Calculated properties

a dielectric-dependent hybrid+SOC run on interface of β-AlIn0.25Ga0.75O3 with β-(In0.125Ga0.875)2O3 on a (001) β-AlIn0.25Ga0.75O3 substrate (remark: this method failed a lab check: barrier for holes) finished: hole barrier from the first layer into the second = -0.139 eV
r2SCAN+rVV10 with HSE06 band edges run on bilayer with CaI2 on top of PdS2 finished: electron barrier from the lower sheet into the upper = 1.52 eV
HSE06+SOC run on interface of AlGaAs (62.5% Al) with GaAs on a (001) GaAs substrate finished: electron barrier from the first layer into the second = -0.289 eV, hole barrier from the first layer into the second = -0.361 eV, calculated first layer's gap = 1.95 eV, calculated second layer's gap = 1.30 eV
r2SCAN+rVV10 run on Fm-3m Pt(100)/P6_3cm GdInO3(10-10) (remark: this method failed a lab check: work of separation) finished: work of separation = 1.81 J/m²
r2SCAN+rVV10 run on Sr-terminated SrHfO3(010) covered by Pd(001) (remark: this method failed a lab check: a work of adhesion's change between two substrates) finished: work of separation = 1.23 J/m², work of adhesion (at most twice the metal's surface energy) = 1.23 J/m², contact angle = 115 degrees
r2SCAN+rVV10 run on C2/m Al2O3(100)/I-42d AgInSe2(101) finished: work of separation = 0.275 J/m², shortest distance across = 2.31 Å, interface dipole = -0.419 eV
r2SCAN+rVV10 run on P4/mmm TiAl(110) on Pmn21 AgCu2PS4(010) finished: shortest distance across = 2.27 Å, interface dipole = -0.718 eV
r2SCAN+rVV10 run on Fd-3m C(111) on Fm-3m Rb2TeCl6(111), fit 3 finished: work of separation = 0.258 J/m², shortest distance across = 3.32 Å, interface dipole = -0.147 eV
r2SCAN+rVV10 with HSE06 band edges run on F-43m ZnSe(110)/R-3m Bi2Se3(0001) interface, fit 2 finished: valence offset (film less substrate) = -0.307 eV, conduction offset (film less substrate) = 1.81 eV
r2SCAN run on CuAl2-type FeSn2 finished: net magnetic moment = 0.00 μB per atom
r2SCAN+rVV10 run on Fm-3m CeO2(111) on R-3m RbLuS2(0001) finished: work of separation = 0.383 J/m², shortest distance across = 3.22 Å, interface dipole = 2.71 eV
r2SCAN+rVV10 with HSE06 band edges run on I4/mmm Ba4As2O(001) covered by Fm-3m Ag(100) (remark: this method failed a lab check: a barrier's change between two metals on one substrate) finished: electron barrier = 0.260 eV, hole barrier = 0.873 eV
r2SCAN+rVV10 run on Fm-3m Pd(100) on Fm-3m MgO(100) (remark: this method failed a lab check: work of separation) finished: work of separation = 1.09 J/m²
r2SCAN+rVV10 run on P-6m2 MoP(0001)/R-3m Bi2Se3(0001) (remark: this method failed a lab check: work of separation) finished: work of separation = 2.90 J/m²
r2SCAN+rVV10 run on Pm-3m ZrIr3(110)/F-43m AlP(110) (remark: this method failed a lab check: work of separation) finished: work of separation = 4.01 J/m²
r2SCAN+rVV10 run on Fm-3m Cu(111)/P-3m1 CaCd2Sb2(01-11), fit 4 finished: shortest distance across = 2.48 Å, interface dipole = 0.287 eV